DFT results

TiN (100), bare, reaction [C4H9S]* + GaMe3 → Me* + [C4H9S]GaMe2 (GaMe3 = trimethylgallium) at a full inhibitor layer of butanethiol (bound by BuSH → C4H9S* + ½ H2; 5.6 per nm²), 1.78 nm² cell, gas at 10 Pa
functional: transition-state theory on r2SCAN+rVV10
remark: not checked against measurements; in the adsorbed product the ligand only bridges to the surface; the reference layer relaxed to a lower form; the separated products may be too high; with estimated vibrations
−k$_{B}$ d ln k$_{des}$/d(1/T) of the gaseous product at 250 °C: 1.22 eV
log10 of the pre-exponential of the product desorption step in s⁻¹ at 250 °C: 20.4
base-10 logarithm of the product desorption rate constant in s⁻¹ at 250 °C: 8.7

methylated amorphous SiO2 (a model of SiOCH), with 2.8 Si-CH3 and 1.4 OH per nm², reaction O-H* + Mn(iPr-amd)2 → O-Mn(iPr-amd)* + HiPr-amd (Mn(iPr-amd)2 = bis(N,N'-diisopropylacetamidinato)manganese) at a full inhibitor layer of (dimethylamino)trimethylsilane (bound by SiMe3(NMe2) + H* → SiC3H9* + C2H7N; 0.7 per nm²), 1.45 nm² cell, gas at 10 Pa
functional: transition-state theory on rev-vdW-DF2//r2SCAN+rVV10
remark: not checked against measurements; one patch of a glass that a learned potential made; the slab may have a lower form; with estimated vibrations
−k$_{B}$ d ln k$_{des}$/d(1/T) of the gaseous product at 250 °C: 1.44 eV
base-10 logarithm of the product desorption rate constant in s⁻¹ at 250 °C: 5.9

amorphous MoO3 with 4.1 OH per nm² (a model of molybdenum's native oxide), carrying the product of Mo(MeCp)(CO)2(NO) → Mo(MeCp)(CO)(NO)* + CO, reaction Mo(MeCp)(CO)(NO)* + H2 → MoH(CO)(NO)* + MeCpH, 1.46 nm² cell, gas at 10 Pa
functional: transition-state theory on r2SCAN+rVV10
remark: not checked against measurements; its electronic state is in doubt; one patch of a glass that a learned potential made; the precursor's own reaction is doubtful
−k$_{B}$ d ln k$_{des}$/d(1/T) of the gaseous product at 250 °C: 1.07 eV
log10 of the pre-exponential of the product desorption step in s⁻¹ at 250 °C: 17.9
base-10 logarithm of the product desorption rate constant in s⁻¹ at 250 °C: 7.6

amorphous Al2O3 with 7.2 F per nm², reaction Ru(PhEt)(Et-chd) → Ru(PhEt)* + Et-chd (Ru(PhEt)(Et-chd) = (1-ethyl-1,4-cyclohexadiene)(ethylbenzene)ruthenium), 1.11 nm² cell, gas at 10 Pa
functional: transition-state theory on r2SCAN+rVV10
remark: not checked against measurements; one patch of a glass that a learned potential made; the slab has a lower form
−k$_{B}$ d ln k$_{des}$/d(1/T) of the gaseous product at 250 °C: 0.38 eV
log10 of the pre-exponential of the product desorption step in s⁻¹ at 250 °C: 16.3
base-10 logarithm of the product desorption rate constant in s⁻¹ at 250 °C: 12.6

AlN(0001), with NH2 on three in four of the top Al atoms and NH3 on the rest, carrying the product of N-H* + Ru(cymene)(chd) → N-Ru(cymene)(chd·H)*, reaction Ru(cymene)(chd·H)* + H2 → Ru(chd·H)(H2)* + cymene (with the co-reactant's H-H bond parted), 1.00 nm² cell, gas at 10 Pa
functional: transition-state theory on rev-vdW-DF2//r2SCAN+rVV10
remark: not checked against measurements; the polar slab has an unscreened field; the precursor's own reaction is doubtful; the reference surface relaxed to a lower form
−k$_{B}$ d ln k$_{des}$/d(1/T) of the gaseous product at 250 °C: 0.53 eV
base-10 logarithm of the product desorption rate constant in s⁻¹ at 250 °C: 12.3

a-Si$_{3}$N$_{4}$ with 4.3 NH$_{2}$/nm² and 4.3 NH/nm², reaction N-H* + Y(MeCp)3 → N-Y(MeCp)2* + MeCpH (Y(MeCp)3 = tris(methylcyclopentadienyl)yttrium), 1.16 nm² cell, gas at 10 Pa
functional: transition-state theory on ωB97M-V//r2SCAN+rVV10
remark: not checked against measurements; its edge-sharing tetrahedra may be unusually reactive; one patch of a glass that a learned potential made; the reference surface relaxed to a lower form; the slab has a lower form
−k$_{B}$ d ln k$_{des}$/d(1/T) of the gaseous product at 250 °C: 0.79 eV
base-10 logarithm of the product desorption rate constant in s⁻¹ at 250 °C: 9.6

bare Cu(111) slab, reaction [CH3O3S]* + Ru(tmm)(CO)3 → [CH3O3S]Ru(tmm)(CO)2* + CO (Ru(tmm)(CO)3 = tricarbonyl(trimethylenemethane)ruthenium) at a full inhibitor layer of methanesulfonic acid (bound by MeSO3H → CH3SO3* + ½ H2; 5.4 per nm²), 1.48 nm² cell, gas at 10 Pa
functional: transition-state theory on optB88-vdW//r2SCAN+rVV10
remark: not checked against measurements; the reference layer relaxed to a lower form; with estimated vibrations
−k$_{B}$ d ln k$_{des}$/d(1/T) of the gaseous product at 250 °C: 0.26 eV
base-10 logarithm of the product desorption rate constant in s⁻¹ at 250 °C: 12.0

amorphous HfO$_{2}$ with 6.7 OH/nm², reaction C8H18O3P* + H2O → OctPO3H2 + OH* at a full inhibitor layer of octylphosphonic acid (bound by OctPO3H2 + OH* → PC8H17O3* + H* + H2O; 5.0 per nm²), 1.19 nm² cell, gas at 10 Pa
functional: transition-state theory on optB88-vdW//r2SCAN+rVV10
remark: r2SCAN+rVV10 missed its lab check on layers' densities and losses; one patch of a glass that a learned potential made; other bonds change too; with estimated vibrations
−k$_{B}$ d ln k$_{des}$/d(1/T) of the gaseous product at 250 °C: 1.84 eV
base-10 logarithm of the product desorption rate constant in s⁻¹ at 250 °C: 4.7